When Ruddlesden–Popper KLaO4Ti is calculated with DFT-r2SCAN, the DOS effective mass m_d* of the conduction band is 2.4 mₑ, the N_c at room temperature is 9.2e+19 cm⁻³, the CB1–CB2 separation is 0.00 eV, the valence-band hole effective mass is 8.1 mₑ, the hole density-of-states effective mass is 16 mₑ and the N_V (300 K) is 1.6e+21 cm⁻³.

When Cs2H6InK (space group Fm-3m) is calculated with DFT-r2SCAN, the DOS effective mass m_d* of the conduction band is 0.37 mₑ, the N_c at room temperature is 5.7e+18 cm⁻³, the CB1–CB2 separation is 3.42 eV, the valence-band hole effective mass is 8.3 mₑ, the hole density-of-states effective mass is 21 mₑ and the N_V (300 K) is 2.3e+21 cm⁻³.

We ran DFT-r2SCAN on Er(ClO4)3·H2O (space group P-1) and found that its DOS effective mass m_d* of the conduction band is 6.7 mₑ, its N_c at room temperature is 4.3e+20 cm⁻³, its CB1–CB2 separation is 0.12 eV, its hole density-of-states effective mass is 27 mₑ, its N_V (300 K) is 3.4e+21 cm⁻³ and its splitting of the top two valence bands is 0.00 eV.

When Li2PbPuS4 (space group P2/m) is calculated with DFT-r2SCAN, the DOS effective mass m_d* of the conduction band is 8.6 mₑ, the N_c at room temperature is 6.3e+20 cm⁻³, the CB1–CB2 separation within the CBM spin channel is 0.03 eV, the valence-band hole effective mass is 1.0 mₑ, the hole density-of-states effective mass is 2.5 mₑ and the N_V (300 K) is 9.8e+19 cm⁻³.